Computed values

According to r2SCAN+rVV10, Fr₅CuO₂Se (space group P4/mmm, No. 123) has an electron DOS effective mass of 0.44 m_e, a Nc at 300 K of 7.4e+18 per cm³, a spacing of the two lowest CBs of 1.36 eV, a valence-band hole effective mass of 2.5 m_e, a mh* (DOS) of 11 m_e and an effective DOS Nv (T = 300 K) of 8.6e+20 per cm³. At the r2SCAN+rVV10 level, CsIn₄Cl₅ (space group C2/m, No. 12) shows an electron DOS effective mass of 1.4 m_e, a Nc at 300 K of 4.2e+19 per cm³, a spacing of the two lowest CBs of 0.59 eV, a valence-band hole effective mass of 0.81 m_e, a mh* (DOS) of 1.4 m_e and an effective DOS Nv (T = 300 K) of 4.2e+19 per cm³. According to r2SCAN+rVV10, C3H6LiO7P (space group P-1) has an electron DOS effective mass of 4.3 m_e, a Nc at 300 K of 2.3e+20 per cm³, a spacing of the two lowest CBs of 0.35 eV, a valence-band hole effective mass of 22 m_e, a mh* (DOS) of 17 m_e and an effective DOS Nv (T = 300 K) of 1.8e+21 per cm³. According to r2SCAN+rVV10, AlBr2Cl (space group Amm2) has an electron DOS effective mass of 0.65 m_e, a Nc at 300 K of 1.3e+19 per cm³, a spacing of the two lowest CBs of 1.24 eV, a valence-band hole effective mass of 2.1 m_e, a mh* (DOS) of 3.3 m_e and an effective DOS Nv (T = 300 K) of 1.5e+20 per cm³.